First-principles data

* Ag at the Σ13 (320)[001] symmetric tilt grain boundary in fcc Cu, substitutional at a Cu site 1.3 Å from the GB plane, one solute per 0.69 nm²: r2SCAN (remark: this method missed its lab check) segregation energy ΔE_seg from a bulk Cu substitutional site (negative if bound) -0.19 eV